First-principles data

MgSnZn2Te4 (space group I-4) by PBEsol (remark: without LO-TO splitting) => highest zone-center phonon frequency 230 cm-1
NbVW2 (space group No. 216) by HSEsol => elastic constant C44 26.34 GPa, Poisson's ratio (Hill average) 0.416, longitudinal speed of sound in a polycrystal 4.913 km/s, transverse speed of sound in a polycrystal 1.862 km/s, elastic Debye temperature 253.8 K
RuCuZn2 (space group No. 123) by PBEsol => resistivity times mean free path, ρλ (mean over directions) 11.68 10⁻¹⁶ Ω m², resistivity times mean free path, ρλ (in the basal plane) 10.03 10⁻¹⁶ Ω m², resistivity times mean free path, ρλ (along c) 17.42 10⁻¹⁶ Ω m², Poisson's ratio (Hill average) 0.320, longitudinal speed of sound in a polycrystal 5.348 km/s, transverse speed of sound in a polycrystal 2.750 km/s
W2IrRu (space group No. 123) by revTPSS => formation energy -0.11 eV/atom
Mg2PtPd (space group No. 65) by r²SCAN+SOC => formation energy -0.80 eV/atom
Rb2Na2HgAs2 (space group No. 166) by PBEsol+SOC (remark: without LO-TO splitting) => highest zone-center phonon frequency 241 cm-1
RbPbSbBr6 (space group P312) by PBEsol => elastic constant C44 4.54 GPa, highest zone-centre vibration of the computed cell 160.9 cm⁻¹, Poisson's ratio (Hill average) 0.355, longitudinal speed of sound in a polycrystal 1.836 km/s, transverse speed of sound in a polycrystal 0.871 km/s, elastic Debye temperature 85.41 K
Pb3Si2 (space group No. 166), at the lattice parameters of Sn3Si2 by r2SCAN (remark: without LO-TO splitting) => highest zone-center phonon frequency 479 cm-1